CrRuIr2 (space group P4/mmm), on the lattice of NbRuIr2 by DFT (LDA) → electronic DOS in a window of about ±0.2 eV centered on the Fermi energy 1.018 states/eV per atom, mean Fermi speed 4.539 10⁵ m/s, DOS spin polarization near EF 26.35 %, maximum atom-resolved spin moment 1.419 μB
Mo2Hf2C3 (space group R3m, rhombohedral) by vdW-DF-C09 → electronic DOS in a window of about ±0.2 eV centered on the Fermi energy 0.487 states/eV per atom